compound  space group  system  theory  result
MnFe$_2$Ni$_3$  Pmmm  -3.6% equibiaxial strain in (100), other strain components zero  DFT-PBEsol  mean NN distance 2.371 Å; shortest Ni–neighbor distance in the first coordination shell 2.363 Å; largest Ni–ligand distance in the first coordination shell 2.456 Å
ZrSi  Pnma  at the lattice parameters of TiSi  DFT (r2SCAN)  mean NN distance 2.462 Å; ⟨d$_{NN}$⟩ (Zr site, 7-fold coordination) 2.624 Å
KBiHf$_2$O$_6$  Amm2  +4.5% equibiaxial strain in (001), other strain components zero  DFT-PBE  mean NN distance 2.174 Å; shortest K–neighbor distance in the first coordination shell 2.932 Å; largest K–ligand distance in the first coordination shell 3.695 Å
InBNAs  R3m  on the lattice of InBNP  DFT-PBE  mean NN distance 1.814 Å; ⟨d$_{NN}$⟩ (As site, 3-fold coordination) 2.098 Å
Al$_2$NP  P3m1  +2% equibiaxial strain in (0001), other strain components zero  DFT-PBEsol  mean NN distance 2.044 Å; shortest P–neighbor distance in the first coordination shell 2.271 Å; largest P–ligand distance in the first coordination shell 2.380 Å
NaSbSeTe  -  sheet, +2.4% uniaxial strain along a shortest lattice vector, other dimensions held  DFT-PBEsol  mean NN distance 2.757 Å; thickness d from the bottommost to the topmost atom 9.480 Å; shortest Na–neighbor distance in the first coordination shell 3.035 Å; largest Na–ligand distance in the first coordination shell 3.253 Å
AlB3As4  P-43m  on the lattice of AlB3P4  DFT (r2SCAN)  mean NN distance 2.061 Å; ⟨d$_{NN}$⟩ (As site, 4-fold coordination) 2.084 Å
Pt3Zn3Sn2  Pmm2  +2% biaxial strain in the (010) plane, other dimensions held  DFT-PBEsol  mean NN distance 2.658 Å; shortest Sn–neighbor distance in the first coordination shell 2.807 Å; largest Sn–ligand distance in the first coordination shell 3.321 Å